Calculated properties

When CrSb3O6 (space group R3c) is calculated with r2SCAN+U, the net moment is 0.00 μB/atom. When Y2BiAs (space group R-3m) is calculated with r²SCAN, the net moment is 0.00 μB/atom. We ran HSE on Sr3GeO5 (space group P4/ncc) and found that its net moment is 0.00 μB/atom. We ran GGA-PBE on MgHf5OsRh4 (space group R3m) and found that its net moment is 0.00 μB/atom. When AgZn2InS4 (space group Pc) is calculated with r2SCAN+rVV10, the net moment is 0.00 μB/atom. When Ag2MnTe2 (space group Ibam) is calculated with r2SCAN+rVV10, the net moment is 0.00 μB/atom. We ran r2SCAN+D4 on C6H2O2Cl2 (space group P21/c) and found that its net moment is 0.00 μB/atom. When La4Cr3O6I6 (space group Pm) is calculated with r2SCAN+U (remark: the magnetic order is undecided), the net moment is 0.21 μB/atom. When MnAu (space group Pmn21) is calculated with r²SCAN, the net moment is 0.00 μB/atom. We ran r2SCAN+U+rVV10 on BiMnF6 (space group P42/m) and found that its net moment is 0.00 μB/atom. We ran r²SCAN on NaGe2MoO6 (space group P-1) and found that its net moment is 0.00 μB/atom. When Pb3B4O6F6 (space group P1) is calculated with GGA-PBEsol, the net moment is 0.00 μB/atom. When Li7Ir6In3 (space group R-3m) is calculated with r²SCAN, the net moment is 0.00 μB/atom. When Sr2CuO2F2 (space group I4/mmm) is calculated with r²SCAN, the net moment is 0.00 μB/atom. We ran r²SCAN on YMnAl (space group P4/nmm) and found that its net moment is 0.00 μB/atom. We ran r²SCAN on CsAg2ZrF8 (space group P-1) (remark: the magnetic order is undecided) and found that its net moment is 0.08 μB/atom.